amorphous hydrogenated silicon carbide (a-SiC:H) containing 42 at.% hydrogen (Si40C44H60 model), reaction Si-CH3 + HBr → Si-Br + CH4 of one molecule with one Si-CH3 bond, at one 1.88 Å bond picked for a low transition state, with the attacked Si bonded to 4 C, and the leaving C to 3 H and 1 Si at angles of 106°, 108° and 120° to the bond / PBE0-D3(BJ) on r2SCAN+rVV10 geometries (remark: the glass is a bond-switching model) / calculated gap of the cell at Γ (before the molecule comes): 4.47 eV / calculated gap of the cell at Γ (with the molecule beside it, before it reacts): 4.46 eV / calculated gap of the cell at Γ (at the transition state): 4.37 eV / calculated gap of the cell at Γ (in the product): 4.42 eV
amorphous indium-gallium oxide (1:2 In:Ga), O atom (bonded to 1 In and 2 Ga; 2.79 Å from the defect) at an O vacancy holding one H (charge -1; as H on metal; the missing O was bonded to 2 In and 1 Ga; nearest metals Ga at 1.6 Å, In at 2.4 Å, In at 2.5 Å, Ga at 3.2 Å and Ga at 3.4 Å) / LAK on r2SCAN geometries (remark: such values missed their lab check; a learned potential made the glass; metals trap two of the electrons, and in HSE06 such forms are almost never as stable as charge +1; includes a lasting rearrangement of the glass) / quadrupole coupling C_Q of ¹⁷O: 4.82 MHz